First-principles data

Calculations on MgZnGeO4 (Imma, #74) with PBEsol yield a formation energy per atom of -2.03 eV/atom.
With PBEsol, we obtain for the (100) surface of FeCoNi (I4mm) (4.9 Å film) a specific surface energy of 2.75 J m-2.
With PBE+D3(BJ), we obtain for wurtzite aluminum monophosphide (10-10) (10.0 Å slab) a conduction band minimum below the vacuum level of 3.88 eV.
Calculations on the neutral v_C defect (site 2 of 3) in Si2GeC (P1, #1) (calculated in a cell of 36 atoms) with PBEsol yield a density of states N(E) averaged over approximately EF ± 0.4 eV of 0.149 states/eV per atom.
Calculations on AlBNP (11-20) (P3m1, #156) (9.5 Å slab) with r2SCAN yield a calculated minimum direct band gap of 1.951 eV.
Calculations on Ba2TeS (P4/mmm, #123) with optB88-vdW yield a volume of 38.6 Å^3/atom.
With PET-OMat-S (machine-learned potential), we obtain for AgPb (Pm-3m) a formation energy per atom of 0.08 eV/atom.
With PBEsol, we obtain for the C_N defect (site 5 of 5) in InGa2Al2N5 (Cm, #8) (dopant: C, 20%) an a-axis lattice constant of 16.93 Å, a b of 3.150 Å, a c-axis lattice parameter of 4.700 Å, a doped-site bond distance d_avg, averaged over the 4 nearest neighbours of 2.018 Å and a volume change per atom of 2.756 %.
With HSE06, we obtain for InGaPSb (P3m1) (remark: doubtful: the step to a band edge, which was taken from another method's bands, may not hold here) a calculated HOMO-LUMO gap of 0.000 eV.
Calculations on chalcopyrite AISe (110) (10.9 Å slab) with PBE+D3(BJ) yield an ionisation energy of 5.62 eV.
Calculations on C14 TaCo2 (10-10) (P63/mmc, #194) (8.1 Å slab) with PET-OMAD-S (machine-learned potential) yield a specific surface energy of 2.83 J m-2.
With r2SCAN, we obtain for Ru2N (11-20) (R-3m, #166) (6.9 Å slab) a WF of 5.64 eV.
With PBEsol, we obtain for Sc4AlGaN6 (Cm) a directionally averaged hole effective mass (harmonic mean) of 0.430 mₑ, a maximum phonon frequency at Γ (simulation cell) of 689.0 cm⁻¹ and a formation energy referenced to the Cmc21 phases of Sc2AlN3 and Sc2GaN3 of 2.093 meV atom⁻¹.
With HSE06@PBE, we obtain for a neutral S vacancy in 2H-MoS2 (P63/mmc) (24-atom cell) a calculated maximum bandgap in the neighbourhood of the Fermi energy of 0.763 eV and a calculated HOMO-LUMO gap of 0.763 eV.
With r2SCAN, we obtain for Co3B (Pnma) (remark: doubtful: it includes the strain energy of another functional's geometry) a formation energy per atom of -0.13 eV/atom.
With vdW-DF-C09, we obtain for the (0001) surface of Mn3Sn (P63/mmc) (6.4 Å film) a density of states N(E) averaged over approximately EF ± 0.2 eV of 1.409 states/eV per atom, a spin polarization near the Fermi level of 4.84 % and a max. atomic spin moment ms of 2.390 Bohr magnetons.
Calculations on the (11-20) surface of CdZnO2 (R3m) (10.1 Å film) with PBEsol yield an ionisation energy of 5.72 eV.
In experiments on ZnSe (F-43m), the surface energy is 0.6 J/m² ((110) face, fracture energy, fracture experiments). With PBE, we obtain for the (10-10) surface of wurtzite ZnSe (P63mc) (7.0 Å film) a specific surface energy of 0.27 J m-2.
Calculations on the neutral v_Zn defect (site 3 of 3) in trizinc tellurate (R3, #146) (calculated in a cell of 40 atoms) with r2SCAN+D3(BJ)-ATM yield a calculated maximum bandgap in the neighbourhood of the Fermi energy of 2.031 eV and a calculated HOMO-LUMO gap of 0.000 eV.
Calculations on magnesium orthostannate (100) (Pbam, #55) (10.4 Å slab) with rigid-ion Morse (force field) yield a specific surface energy of 1.73 J m-2.
With PET-OMat-S (machine-learned potential), we obtain for the neutral v_Ni defect in CoNiCu (P3m1, #156) (27-atom supercell, referenced to the pure elements) an energy of formation of 1.62 eV.
Calculations on rock-salt calcium monosulfide (110) (10.0 Å slab) with r2SCAN yield a conduction band minimum below the vacuum level of 2.15 eV.
With PBE, we obtain for the Bi_Te defect in PbSnSeTe (R3m, #160) (substituted fraction x = 1/7) (remark: doubtful: it includes the strain energy of another functional's geometry) a substitution energy E_sub of 1.19 eV.
Calculations on the Zr_Bi defect (site 1 of 2) in a sheet of Bi2InSbTe6 (substituted fraction x = 1/4) with r2SCAN yield an a-axis lattice constant of 4.337 Å, a b of 7.522 Å, a vertical height h between the lowest and highest atoms of 7.356 Å, a doped-site bond distance d_avg, averaged over the 6 nearest neighbours of 2.939 Å and a relative change in area per atom of -0.497 %.
With HSE06@PBE, we obtain for KMgAs (11-20) (P63mc, #186) (4.5 Å slab) a calculated band-gap energy of 1.60 eV.
With PBEsol, we obtain for the (010) surface of MoMn (Cmmm) (12.7 Å film) a WF of 4.69 eV.
With SCAN, we obtain for Y2ScInN4 (110) (P4mm, #99) (11.9 Å slab) a calculated minimum direct band gap of 1.343 eV.
Calculations on orthorhombic germanium(II) sulfide with LDA yield a me* of 0.26 mₑ.
In the lab, AlAs (F-43m) shows an ionisation energy of 6 eV. Calculations on the (10-10) surface of wurtzite AlAs (P63mc) (10.4 Å film) with PBEsol yield an ionisation energy of 5.38 eV.
With PBEsol, we obtain for the (11-20) surface of ZnFeTe2 (P-3m1) (8.3 Å film) (remark: doubtful) a mean distance to the closest neighbouring atom of 2.519 Å, a distance between the top and bottom atomic planes of the slab of 6.653 Å and a shortest nearest-neighbor distance of 2.457 Å.
With PBE, we obtain for the neutral Sr_Sn defect in SrAg2Sn2 (I4/mmm, #139) (calculated in a cell of 25 atoms) a density of states N(E) averaged over approximately EF ± 0.4 eV of 0.350 states/eV per atom.
Calculations on the As_Te defect (next to 2 Bi and 1 Sb) in a sheet of BiSbSeTe2 (substituted fraction x = 1/8) with PBE (remark: doubtful) yield a net spin magnetic moment per cell of 0.280 Bohr magnetons and a max. atomic spin moment ms of 0.027 Bohr magnetons.